Computed values

Q: What does HSE06 give for a substitutional Bi atom neighboring a substitutional Au atom (Bi_{Si}–Au_{Si}) in diamond cubic silicon (lowest-energy configuration for each charge state) (remark: the spin is unsure)?
A: The transition level above the valence band top at a hydrostatic volume change of -1.5% (+1/0) is 0.245 eV, the transition level above the valence band top at a hydrostatic volume change of +1.5% (+1/0) is 0.255 eV, the transition level above the valence band top at -2% biaxial strain in the (001) plane in the most favourable orientation (+1/0) is 0.254 eV, the transition level above the valence band top at +2% biaxial strain in the (001) plane in the most favourable orientation (+1/0) is 0.040 eV, the transition level above the valence band top at -1% strain under uniaxial stress along [110] in the most favourable orientation (+1/0) is 0.162 eV and the transition level above the valence band top at +1% strain under uniaxial stress along [110] in the most favourable orientation (+1/0) is 0.185 eV.

Q: What does HSE06 give for W at the Hf position neighboring Si at the Hf position (W_{Hf}–Si_{Hf}) in HZO in Pc (alloy with ordered site occupancies, energetically preferred defect structure taken separately for each charge) (remark: the supercell may bias an open shell's anisotropy; not checked against measurements)?
A: The transition level above the valence band top at a hydrostatic volume change of -1.5% (+2/+1) is 3.318 eV, the transition level above the valence band top at -1% strain under uniaxial stress along [100] (+2/+1) is 3.257 eV and the transition level above the valence band top at +1% strain under uniaxial stress along [100] (+2/+1) is 3.309 eV.

Q: What does HSE06 give for Ni at the Ga position (Ni_{Ga}) in zinc-blende gallium phosphide in F-43m (lowest-energy configuration for each charge state) (remark: not checked against measurements)?
A: The transition level above the valence band top at a hydrostatic volume change of -1.5% (-1/-2) is 1.630 eV, the transition level above the valence band top at a hydrostatic volume change of +1.5% (-1/-2) is 1.651 eV, the transition level above the valence band top at -2% biaxial strain in the (001) plane in the most favourable orientation (-1/-2) is 1.560 eV, the transition level above the valence band top at +2% biaxial strain in the (001) plane in the most favourable orientation (-1/-2) is 1.522 eV, the transition level above the valence band top at -1% strain under uniaxial stress along [110] in the most favourable orientation (-1/-2) is 1.578 eV and the transition level above the valence band top at +1% strain under uniaxial stress along [110] in the most favourable orientation (-1/-2) is 1.634 eV.

Q: What does HSE06 give for a native C interstitial neighboring Mg at the Si position (C_{i}–Mg_{Si}) in 4H-silicon carbide (lowest-energy configuration for each charge state) (remark: not checked against measurements)?
A: The transition level above the valence band top at a hydrostatic volume change of -1.5% (0/-1) is 1.851 eV, the transition level above the valence band top at a hydrostatic volume change of +1.5% (0/-1) is 1.835 eV, the transition level above the valence band top at +2% biaxial strain in the (001) plane (0/-1) is 1.654 eV, the transition level above the valence band top at -1% strain under uniaxial stress along [100] in the most favourable orientation (0/-1) is 1.793 eV and the transition level above the valence band top at +1% strain under uniaxial stress along [100] in the most favourable orientation (0/-1) is 1.759 eV.